DFT-HSE06 gives CsGeOF (#33) a magnetic moment of 0.00 μB per atom.
DFT-HSE06 gives B3As2O6F3 (R-3c) a magnetic moment of 0.00 μB per atom.
HSEsol gives EuZn$_7$Ni$_8$(CN)$_{32}$ (#121) (remark: the magnetic order is undecided) a magnetic moment of 0.09 μB per atom.
PBE0 gives TlCa$_{16}$Si$_7$O$_{31}$F (#6) a magnetic moment of 0.00 μB per atom.
DFT-r2SCAN gives MgHf2TiN4 (P-6m2) a magnetic moment of 0.00 μB per atom.
r2SCAN+rVV10 predicts that MgInAlAs$_2$Te (#9) has a magnetic moment of 0.00 μB per atom.
DFT-r2SCAN gives W$_2$ReAl$_2$ (#65) a magnetic moment of 0.00 μB per atom.
DFT-r2SCAN predicts that UCo$_2$Ge$_2$ (#139) has a magnetic moment of 0.06 μB per atom.
DFT-r2SCAN gives Er$_8$Os$_5$Cu$_3$ (#123) (remark: 4f moments left out) a magnetic moment of 0.00 μB per atom.
r2SCAN+U predicts that Cu$_3$TiO$_4$ (#10) has a magnetic moment of 0.00 μB per atom.
r2SCAN+U gives K$_2$MnAs$_2$O$_7$ (#113) a magnetic moment of 0.00 μB per atom.
DFT (LDA) gives ScHf3Pt4Ge4 (P-43m) a magnetic moment of 0.00 μB per atom.
r2SCAN+rVV10 gives Cl₆LiRb₂Sb (Fm3̄m) a magnetic moment of 0.00 μB per atom.
r2SCAN+U predicts that Ni8Co3Mn3O16 (C2/m) has a magnetic moment of 0.40 μB per atom.
r2SCAN+rVV10 predicts that HfOSe (#198) has a magnetic moment of 0.00 μB per atom.
r2SCAN+rVV10 gives Hg$_2$Cd$_6$ZnTe$_3$Se$_6$ (#44) a magnetic moment of 0.00 μB per atom.